{"compound": "orthorhombic ordered Mo0.25W0.75S2", "space_group": "Imm2", "system": "-1.5% [100] uniaxial strain, lateral dimensions fixed", "method": "PET-OMat-S+D3(BJ) (machine-learned potential)", "E(ε) − E(0) [meV/atom]": 2.897, "longitudinal stress in uniaxial tension (+) or compression (−) [GPa]": -3.583}